formula, space group, case, method, remark, result
rhodium interstitial in amorphous SrTiO3, -, Fermi level at the middle of the band gap, r2SCAN+rVV10 on r2SCAN geometries, not checked against measurements; a learned potential made the glass, ground-state charge state 1 e
hexagonal SiC, P6_3mc, "C interstitial at an a-type TED, 4H form, slip vector 1/3⟨11-20⟩ on (1-100), line sense along [0001], best core structure found by energy, defect repeat distance along the line 10.1 Å", HSE06 on r2SCAN geometries, not checked against measurements, "equilibrium charge state q at the dislocation core for EF = E_VBM + Eg/2 0.00 e; ground-state charge of the defect in bulk material away from the dislocation, EF at the middle of the band gap 0.00 e; (+1/0) transition level above the bulk valence band maximum for the defect at the dislocation core 1.11 eV; charge transition level ε(+2/+1) in the bulk, relative to the VBM 0.97 eV; charge transition level ε(+1/0) in the bulk, relative to the VBM 1.51 eV; charge transition level ε(0/-1) in the bulk, relative to the VBM 2.58 eV"
cobalt interstitial in amorphous Ge2As3Se5, -, Fermi level at the middle of the band gap, PBEsol on r2SCAN geometries, not checked against measurements; a learned potential made the glass; the guest binds to a flaw of the glass in some cells, ground-state charge state 0.00 e
hexagonal GaN, P6_3mc, "N interstitial at an a-type TED, Burgers vector 1/3⟨11-20⟩, line along [0001], glide plane (1-100), core structure: 8 ring, one defect per 10.4 Å of line", HSE06 on r2SCAN geometries, not checked against measurements, equilibrium charge state q at the dislocation core for EF = E_VBM + Eg/2 0.00 e; (+3/+2) transition level above the bulk valence band maximum for the defect at the dislocation core 0.80 eV; (+2/+1) transition level above the bulk valence band maximum for the defect at the dislocation core 0.95 eV; (+1/0) transition level above the bulk valence band maximum for the defect at the dislocation core 1.60 eV; (0/-1) transition level above the bulk valence band maximum for the defect at the dislocation core 1.98 eV; (-1/-2) transition level above the bulk valence band maximum for the defect at the dislocation core 2.70 eV
an extra Mo atom in amorphous SiO2 of low density, -, Fermi level at mid-gap, r2SCAN, not checked against measurements; the glass is a bond-switching model; a higher charge may be more stable, ground-state charge state 1 e
tungsten interstitial in amorphous Ta3N5, -, Fermi level at the middle of the band gap, PBEsol on r2SCAN geometries, not checked against measurements; a learned potential made the glass; this method may prefer other sites, ground-state charge state 6 e
cubic Ge, Fd-3m, "Sb_Ge at the 90° Shockley partial, Burgers vector 1/6⟨112⟩, line along ⟨110⟩, glide plane (111), core structure: glide set, with the single-period reconstruction, one defect per 16.1 Å of line", HSE06 on r2SCAN geometries, not checked against measurements; an electronic state is unsure, "equilibrium charge state q at the dislocation core for EF = E_VBM + Eg/2 -1 e; ground-state charge of the defect in bulk material away from the dislocation, EF at the middle of the band gap 1 e; (+1/0) transition level above the bulk valence band maximum for the defect at the dislocation core 0.28 eV; (0/-1) transition level above the bulk valence band maximum for the defect at the dislocation core 0.35 eV"
GaP, F-43m, "interstitial Li at the Ga core of the Lomer edge dislocation, Burgers vector 1/2⟨110⟩, line along ⟨110⟩, glide plane (001), core structure: 5/7 ring, one defect per 15.4 Å of line", HSE06 on r2SCAN geometries, not checked against measurements; the crystal between the cell's cores is strongly sheared, "equilibrium charge state q at the dislocation core for EF = E_VBM + Eg/2 1 e; ground-state charge of the defect in bulk material away from the dislocation, EF at the middle of the band gap 1 e"
cubic C, Fd-3m, "Sn_C at the 30° Shockley partial, Burgers vector 1/6⟨112⟩, line along ⟨110⟩, glide plane (111), core structure: glide set, with its core atoms paired along the line, one defect per 10.1 Å of line", HSE06 on r2SCAN geometries, not checked against measurements, "equilibrium charge state q at the dislocation core for EF = E_VBM + Eg/2 0.00 e; ground-state charge of the defect in bulk material away from the dislocation, EF at the middle of the band gap 0.00 e; (+1/0) transition level above the bulk valence band maximum for the defect at the dislocation core 0.26 eV; (0/-1) transition level above the bulk valence band maximum for the defect at the dislocation core 4.12 eV; (-1/-2) transition level above the bulk valence band maximum for the defect at the dislocation core 4.34 eV"
Ca atom inserted into amorphous SiOCN containing 11% H, -, Fermi level at the middle of the band gap, DD-PBE0 on r2SCAN geometries, not checked against measurements; the glass is a bond-switching model; no lower charge was tried, ground-state charge state 2 e